With r²SCAN, we obtain for cubic Mg6SnSiNF in F-43m, no. 216 a density of 3.297 g/cm³, a mean distance to the nearest neighbour of 2.302 Å, a lattice constant a of 8.689 Å and a mean distance from the Mg site to its 2 nearest neighbours of 2.172 Å.
With PBEsol, we obtain for tetragonal Rb2TeCl4I2 in I4/m, no. 87 a density of 3.662 g/cm³, a mean distance to the nearest neighbour of 2.819 Å, a lattice constant a of 7.654 Å, a lattice constant c of 10.74 Å and a mean distance from the Rb site to its 12 nearest neighbours of 3.845 Å.
With r²SCAN, we obtain for tetragonal TaCoNi2 in I4/mmm, no. 139 a density of 12.43 g/cm³, a mean distance to the nearest neighbour of 2.523 Å, a lattice constant a of 3.568 Å, a lattice constant c of 7.497 Å and a shortest distance from Ni to another atom of 2.523 Å.
With r²SCAN, we obtain for Ti6IrCu in Pm-3 a density of 7.247 g/cm³, a mean distance to the nearest neighbour of 2.570 Å, a lattice constant a of 4.992 Å and a mean distance from the Cu site to its 12 nearest neighbours of 2.791 Å.